Simulation summary

When CH$_{2}$CC(ads) on HfN(100) with Hf/N termination is calculated with rev-vdW-DF2, the shortest C–Hf bond length between adsorbate and surface is 2.25 Å, the longest C–C bond in the adsorbed species is 1.40 Å and the r(C–H) within the adsorbate is 1.10 Å.